First-principles data

HfRh3B (space group Pm-3m, no. 221), (221) surface plane by r2SCAN meta-GGA => specific surface energy 2.41 J/m²